Computed values

| crystal | space group | case | theory | Bader charge of the Zn atom (defect charge -1) [e] |
|---|---|---|---|---|
| ordered Ga0.25Al0.75P | P-43m, no. 215 | Zn at the Al position, an ordered alloy | r2SCAN | 0.66 |